Simulation summary

## In in place of one Si atom 2.7 Å below the Si-terminated IrSi(011) surface, axes b < a < c
RPBE on rescaled rev-vdW-DF2 geometries results
remark: the same calculation in rev-vdW-DF2 missed its lab check on pure metals
substitution energy (In taken from gaseous InH3 minus 3/2 H2, Si returned to solid Si): 0.25 eV